InAsO3 in R-3 | HSE06+D3 | calculated Eg^dir 4.35 eV | calculated energy gap including spin-orbit interaction 4.12 eV | density ρ 5.42 g/cc | energy relative to competing phases 69 meV/atom